Compound & Method & Relative energy (starting structure = 0) [eV] \\
\hline
Si: the Si(001) surface with 1 B, 2 P and 1 H added, structure ad3d8c & PBEsol & -2.12 \\
HfO2: the (−111) surface of monoclinic HfO2 with 3 F, 1 O and 2 H added, structure 5a9b9e & PBEsol & -4.12 \\